Simulation summary

GGA-PBEsol run on CsRb3Sr4Sb4 (cesium rubidium strontium antimonide) in I4mm, tetragonal finished: me* = 0.22 m_0
LDA run on Cs3Rb2I5 (cesium rubidium iodide) in C2/m, monoclinic finished: me* = 0.33 m_0
GGA-PBEsol run on CsY2TlSe4 (cesium yttrium thallium selenide) in P-6m2, hexagonal finished: me* = 0.63 m_0
GLLB-SC run on LiZnCl3 (lithium zinc chloride) in Cmc2_1, orthorhombic, nanosheet, 2 layers thick finished: me* = 0.52 m_0
LDA run on Al3B2As5 in Imm2, orthorhombic finished: me* = 0.30 m_0
r2SCAN+D3(BJ) run on YHBrI in P63mc finished: me* = 0.92 m_0
HSEsol run on In2Si2Te5S, nanosheet finished: me* = 0.36 m_0
r2SCAN+D3(BJ) run on SiP in R3m, rhombohedral, nanosheet, 1-layer finished: me* = 0.24 m_0
HSE run on MgCd3STe3 in P3m1, trigonal finished: me* = 0.14 m_0
r²SCAN run on TlInAs2P4Se12 in P1 finished: me* = 0.49 m_0
SOGGA run on Ag2AlF5 (silver aluminum fluoride) in Immm, orthorhombic finished: me* = 0.52 m_0
optB86b-vdW run on InSbS in C2/m finished: me* = 0.17 m_0
GAM run on Pb5STe4 in C2/m (remark: doubtful) finished: me* = 0.15 m_0
r²SCAN run on OsRuP4 (osmium ruthenium phosphide) in P2/m, monoclinic finished: me* = 0.77 m_0
LDA run on Zn6TeS5 in P31m, trigonal finished: me* = 0.16 m_0
HSE03 run on NaAgGaBO4 in I-4, tetragonal finished: me* = 0.38 m_0
r2SCAN+D4 run on CsRbHOCl in Cm, monoclinic finished: me* = 0.43 m_0
OFR2 run on BaMo2O6 (barium molybdenum oxide) in C2/m, monoclinic finished: me* = 2.33 m_0
LDA+U run on CoS2O6F2 in P-3, trigonal (remark: doubtful) finished: me* = 5.45 m_0
GGA-PBEsol run on MgZnSiGeP4 in I-4, tetragonal finished: me* = 0.46 m_0
r2SCAN+rVV10 run on CsMnBiCl6 (cesium manganese bismuth chloride) in P312, trigonal (remark: doubtful) finished: me* = 1.22 m_0
r²SCAN run on KGeF3 in P2_1/m, monoclinic (remark: doubtful) finished: me* = 1.35 m_0
mBEEF run on ZrW2O8 (zirconium tungsten oxide) in P-3m1, trigonal finished: me* = 0.86 m_0
r²SCAN run on half-Heusler HfRhAs finished: me* = 0.22 m_0
r²SCAN run on Cs2K2CdP2 (cesium potassium cadmium phosphide) in R-3m, rhombohedral finished: me* = 0.32 m_0
r2SCAN+D3(BJ) run on AsS2 in C2, monoclinic, nanosheet, 3 layers thick finished: me* = 1.28 m_0
GGA-PBEsol run on Mg2AgGaS4 (magnesium silver gallium sulfide) in I-42m, tetragonal finished: me* = 0.21 m_0
LDA run on RbBr2Cl in Cm, monoclinic finished: me* = 0.74 m_0
GGA-PBEsol run on Mg4SnSeS2Te2 in Pm, monoclinic (remark: doubtful) finished: me* = 0.28 m_0
HSE run on Zn2SnSiAs4 in I-42m (remark: doubtful) finished: me* = 0.07 m_0
r²SCAN run on BaScAuTe3 (barium scandium gold telluride) in P2_1/m, monoclinic finished: me* = 0.45 m_0
LDA run on Y2SiGeO7 in P43 finished: me* = 0.52 m_0